Simulation summary

crystal & symmetry & measured & theory & result \\
\hline
Ag$_{2}$MgGeTe$_{4}$ & I$\bar{4}$2m & - & r²SCAN+rVV10 & theoretical density 5.43 g/cm^3; energy above the convex hull of competing phases 37 meV per atom; crystal binding energy relative to isolated atoms 3.06 eV per atom \\
BaAuO$_{2}$ & C2/m & - & r2SCAN & theoretical density 8.41 g/cm^3; energy above the convex hull of competing phases 53 meV per atom; crystal binding energy relative to isolated atoms 4.39 eV per atom \\
Ti$_{7}$GeO$_{16}$ & Pc & - & r2SCAN & theoretical density 4.55 g/cm^3; energy above the convex hull of competing phases 16 meV per atom; crystal binding energy relative to isolated atoms 6.54 eV per atom \\
Zr$_{2}$N$_{2}$Se & P6$_{3}$/mmc & - & r2SCAN & theoretical density 6.27 g/cm^3; energy above the convex hull of competing phases -155 meV per atom; crystal binding energy relative to isolated atoms 6.59 eV per atom \\
CaIrSn$_{2}$ & Cmcm & - & r2SCAN & theoretical density 8.77 g/cm^3; energy above the convex hull of competing phases -47 meV per atom; crystal binding energy relative to isolated atoms 4.56 eV per atom; density of states at the Fermi level 0.35 per eV per atom \\
3R-NbS2 & R3m & density = 4.4 g/cm³ (rhombohedral, 298 K) & rev-vdW-DF2 & theoretical density 4.51 g/cm^3; density of states at the Fermi level 0.94 per eV per atom \\
Rb$_{2}$ZnSnSe$_{4}$ & I$\bar{4}$2m & - & r2SCAN & theoretical density 4.70 g/cm^3; energy above the convex hull of competing phases 12 meV per atom; crystal binding energy relative to isolated atoms 3.05 eV per atom \\
ordered Mg$_{0.2}$Hg$_{0.8}$Te & I$\bar{4}$ & - & r2SCAN & theoretical density 6.92 g/cm^3; energy above the convex hull of competing phases 10 meV per atom; crystal binding energy relative to isolated atoms 1.85 eV per atom \\
Er$_{5}$P$_{4}$Se & Immm & - & r2SCAN & theoretical density 7.79 g/cm^3; energy above the convex hull of competing phases 2 meV per atom; density of states at the Fermi level 0.17 per eV per atom \\
fluorite CdF2 & Fm-3m & density = 6.33 g/cm³ (298 K), cohesive energy = 229.8 kcal/mol & r2SCAN & theoretical density 6.39 g/cm^3; crystal binding energy relative to isolated atoms 3.44 eV per atom \\
In3AsTe2 & Immm & - & r2SCAN & theoretical density 6.78 g/cm^3; crystal binding energy relative to isolated atoms 2.76 eV per atom; density of states at the Fermi level 0.28 per eV per atom \\
TeSe & P3$_{1}$21 & - & r²SCAN+rVV10 & theoretical density 5.66 g/cm^3; energy above the convex hull of competing phases 0 meV per atom; crystal binding energy relative to isolated atoms 2.62 eV per atom \\
HfTi$_{2}$N$_{3}$ & Immm & - & r2SCAN & theoretical density 8.51 g/cm^3; energy above the convex hull of competing phases 32 meV per atom; crystal binding energy relative to isolated atoms 6.92 eV per atom; density of states at the Fermi level 0.40 per eV per atom \\
layered perovskite K$_{2}$MgF$_{4}$ & - & density = 2.88 g/cm³ (pycnometry) & r2SCAN & theoretical density 2.88 g/cm^3; energy above the convex hull of competing phases -2 meV per atom; crystal binding energy relative to isolated atoms 4.39 eV per atom \\
Pm$_{4}$HgSe$_{3}$ & I4/mmm & - & r²SCAN+rVV10 & theoretical density 7.91 g/cm^3; energy above the convex hull of competing phases 0 meV per atom; density of states at the Fermi level 0.33 per eV per atom \\
Co$_{2}$AsTe$_{2}$ & P6$_{3}$/mmc & - & r2SCAN & theoretical density 7.25 g/cm^3; energy above the convex hull of competing phases 33 meV per atom; crystal binding energy relative to isolated atoms 3.52 eV per atom; density of states at the Fermi level 0.42 per eV per atom \\
ordered In$_{0.5}$Al$_{0.5}$P & P$\bar{4}$m2 & - & r2SCAN & theoretical density 3.69 g/cm^3; energy above the convex hull of competing phases 14 meV per atom; crystal binding energy relative to isolated atoms 3.74 eV per atom \\
Sm$_{16}$Zn$_{7}$GaSb$_{32}$ & I$\bar{4}$2m & - & r²SCAN+rVV10 & theoretical density 7.57 g/cm^3; energy above the convex hull of competing phases 5 meV per atom; density of states at the Fermi level 0.30 per eV per atom \\
Pt9Ag17Sn & R3m & - & r2SCAN & theoretical density 13.80 g/cm^3; energy above the convex hull of competing phases 39 meV per atom; crystal binding energy relative to isolated atoms 3.88 eV per atom; density of states at the Fermi level 0.36 per eV per atom \\
TcIr$_{8}$ & I4/mmm & - & r²SCAN+rVV10 & theoretical density 21.47 g/cm^3; energy above the convex hull of competing phases -20 meV per atom; crystal binding energy relative to isolated atoms 7.59 eV per atom; density of states at the Fermi level 0.71 per eV per atom \\
CuCrVS4 & Imma & - & r2SCAN & theoretical density 4.10 g/cm^3; energy above the convex hull of competing phases 4 meV per atom; crystal binding energy relative to isolated atoms 4.36 eV per atom; density of states at the Fermi level 0.33 per eV per atom \\
C$_{5}$N$_{6}$ & P3$_{2}$21 & - & r2SCAN & theoretical density 1.45 g/cm^3; energy above the convex hull of competing phases 559 meV per atom; crystal binding energy relative to isolated atoms 5.52 eV per atom \\
LaAgPb & P6$_{3}$mc & - & r2SCAN & theoretical density 9.10 g/cm^3; energy above the convex hull of competing phases -61 meV per atom; crystal binding energy relative to isolated atoms 3.82 eV per atom; density of states at the Fermi level 0.07 per eV per atom \\
L12 LuPt3 & Pm-3m & - & r2SCAN & theoretical density 18.98 g/cm^3; energy above the convex hull of competing phases -173 meV per atom; crystal binding energy relative to isolated atoms 6.46 eV per atom; density of states at the Fermi level 0.74 per eV per atom \\